rev-vdW-DF2//r2SCAN+rVV10 run on C2H6 on an isolated monolayer of WS2, coverage 0.72 per nm², intact (remark: not checked against measurements) finished: adsorption energy (negative if bound) = -0.19 eV